Calculated properties

Q: What does r2SCAN+rVV10 give for TeSe2 (space group C2) (at 300 K)?
A: The heat-carrier mean free path (median) is 18 nm, the median speed of heat-carrying phonons is 1.8 km/s and the median relaxation time τ of the heat carriers is 9.8 ps.

Task: estimate the HSE06 + spin-orbit coupling result for electrons in trigonal BaAs₂O₆ (space group P-31m, trigonal).
Answer: peak relaxation-time-normalized power factor at 300 K 2.8 ×10¹⁰ W/(m K² s), peak relaxation-time-normalized power factor at 600 K 7.7 ×10¹⁰ W/(m K² s) and peak relaxation-time-normalized power factor at 900 K 14 ×10¹⁰ W/(m K² s)